We ran r2SCAN+rVV10 on a loss peak (mostly the O-H stretch of OH bonded to Ru and Si) in the infrared difference spectrum (after less before, reacting groups only, field normal to the surface, 20 cm-1 line width) of the step O-Ru(C5H5)* + H2O → O-Ru(OH)* + CpH (earlier: RuCp2 binds at O-H and loses Cp as CpH) on hydroxylated (101) face of α-cristobalite SiO2 with 4.9 OH nm⁻² present as single silanols (1.6 nm² surface cell) (remark: such values missed their lab check in r2SCAN+rVV10; the product may have lower forms) and found that its harmonic frequency is 3784 1/cm.